First-principles data

Calculations on a substitutional Li impurity at the Al site neighboring a substitutional Hf impurity at the Al site (Li_Al–Hf_Al) in 2H-aluminum nitride (charge +1, spin 1, about Cs symmetry, nucleus: N with 4 Al at 1.87 to 1.90 Å, 2.91 Å from the atom with the most spin, mean of 2 alike) with r2SCAN on HSE06 geometries yield a ¹⁴N NQCC of 0.20 MHz and a spin density integrated over the atom's Voronoi cell of 0.053 electrons.